Calculated properties

DFT-PBEsol gives Ga2SSe2 (space group Imm2) a static εr of 11.

HISS+SOC predicts that AuCuSn (space group Imm2) has a density of states within about 0.4 eV of the Fermi energy of 0.233 states/eV per atom.

PET-OMat-S+D3(BJ) (machine-learned potential) predicts that ordered SiSe1.75S0.25 (space group P3m1) has an E_f of -0.4 eV per atom.

hybrid DFT (HSE06) predicts that ZrNiCuAl (space group F-43m) (+0.75% biaxial strain in the (001) plane) (remark: without LO-TO splitting) has a highest phonon wavenumber at q = 0 (without LO–TO splitting) of 279 cm⁻¹.